Calculated properties

| compound | symmetry | system | theory | result |
|---|---|---|---|---|
| Zn3HgSeSTe2 | P3m1 | - | Stillinger-Weber (force field) | V/N 25.8 Å³/atom |
| ZrSi3O8 | P3 | +1.6% strain along the [0001] axis, no transverse cell relaxation | HSE06@PBE | computed direct band gap 6.711 eV |